compound & space group & case & functional & remark & formation energy [eV] \\
\hline
Ge2SbScTe5 & P3m1 & neutral Sc vacancy, 36-atom cell, chemical potentials of the pure elements & PET-OMat-S (machine-learned potential) & doubtful: it includes the strain energy of another functional's geometry & 3.95 \\